Computed values

Within DFT-r2SCAN, Sn incorporated on the Al sublattice (next to 4 Co and 4 Ni) in orthorhombic CoNi3Al4 (No. 47) (1/16 substitution) is found to have a DOS near EF (about ±0.4 eV) of 0.436 states/eV per atom, a DOS spin polarization near EF of -14.64 %, a net magnetic moment of the simulation cell (spin only) of 3.705 Bohr magnetons and a largest local magnetic moment (spin contribution) of 0.902 Bohr magnetons. Mn substituting for Mg (next to 4 In and 8 Mg) in Mg6InAl (P4/mmm) (1 in 24) was studied in PBEsol+SOC, where its DOS near EF (about ±0.4 eV) equals 0.438 states/eV per atom, its largest local magnetic moment (spin contribution) equals 3.597 Bohr magnetons and its maximum absolute local orbital moment equals 0.021 Bohr magnetons. Within HSE12, Os substituting for Ru in YRu4P2 (P42/mnm) (1 in 16) is found to have a DOS near EF (about ±0.4 eV) of 0.444 states/eV per atom. Ag incorporated on the Mn sublattice (next to 6 Al and 6 Mn) in gamma2-Mn5Al8 (No. 160) (1/10 substitution) was studied in DFT-PBEsol (remark: doubtful), where its DOS near EF (about ±0.4 eV) equals 0.591 states/eV per atom, its DOS spin polarization near EF equals -14.59 %, its net magnetic moment of the simulation cell (spin only) equals 5.832 Bohr magnetons and its largest local magnetic moment (spin contribution) equals 1.603 Bohr magnetons. Within r2SCAN+rVV10, a neutral Cu vacancy (site 4 of 5) in NiCu7 (P2/m) (32-atom cell) is found to have a DOS near EF (about ±0.4 eV) of 0.444 states/eV per atom. tetragonal PtPdCu6 (No. 123) was studied in vdW-DF-cx, where its DOS near EF (about ±0.4 eV) equals 0.404 states/eV per atom. trigonal TaSn2Pt2Se10 (No. 164) was studied in DFT-r2SCAN, where its DOS near EF (about ±0.4 eV) equals 0.196 states/eV per atom. Hf incorporated on the Ti sublattice (3-fold site) in rhombohedral Ti2W2C3 (No. 160) (1/8 substitution) was studied in DFT-r2SCAN, where its DOS near EF (about ±0.4 eV) equals 0.404 states/eV per atom. Nb incorporated on the Ta sublattice in orthorhombic TaIrSi (No. 62) (1/8 substitution) was studied in DFT-HSE06, where its DOS near EF (about ±0.4 eV) equals 0.182 states/eV per atom. A neutral Se monovacancy (site 2 of 3) in triclinic CoCr2SSe3 (No. 1) (supercell of 28 atoms) was studied in DFT-HSE06, where its DOS near EF (about ±0.4 eV) equals 0.130 states/eV per atom, its DOS spin polarization near EF equals -27.79 %, its net magnetic moment of the simulation cell (spin only) equals 2.165 Bohr magnetons and its largest local magnetic moment (spin contribution) equals 2.967 Bohr magnetons. Within MS-PBEl, tetragonal Fe4Pt3Pd (No. 123) is found to have a DOS near EF (about ±0.4 eV) of 0.662 states/eV per atom, a DOS spin polarization near EF of -50.43 % and a largest local magnetic moment (spin contribution) of 3.158 Bohr magnetons. A neutral W vacancy (site 2 of 2) in Nb3W4 (R3) (35-atom cell) was studied in HISS, where its DOS near EF (about ±0.4 eV) equals 0.567 states/eV per atom. Ta incorporated on the Ca sublattice in hexagonal CaRh3Sn2 (No. 183) (1/6 substitution) was studied in DFT-r2SCAN, where its DOS near EF (about ±0.4 eV) equals 0.463 states/eV per atom. Within DFT-HSE06, trigonal Ba3RuFe2O9 (No. 164) is found to have a DOS near EF (about ±0.4 eV) of 0.086 states/eV per atom, a DOS spin polarization near EF of 99.26 % and a largest local magnetic moment (spin contribution) of 3.945 Bohr magnetons. A neutral Pt monovacancy in monoclinic Ca2PtGe2 (No. 12) (supercell of 30 atoms) was studied in DFT-HSE06, where its DOS near EF (about ±0.4 eV) equals 0.321 states/eV per atom. Within HISS, hexagonal VNiGa (No. 194) is found to have a DOS near EF (about ±0.4 eV) of 0.487 states/eV per atom.